Task: estimate the PBEsol+SOC result for intermetallic MnPt5 in Cmmm.
Answer: magnetization M 0.75 μ_B/atom

Q: What does v2-sregTM give for Sr2Fe2OS2Cl2 in I4/mmm (-2% uniaxial strain along [001])?
A: The magnetization M is 0.87 μ_B/atom.

Task: estimate the r2SCAN result for intermetallic Ti3Cr2 in R-3m (at the lattice parameters of Ti3Mo2).
Answer: lowest optical phonon frequency at Γ (imaginary shown as negative) 92.55 1/cm

Q: What does LDA give for WTaS3Te in P3m1?
A: The mean atomic volume is 19.1 A^3/atom.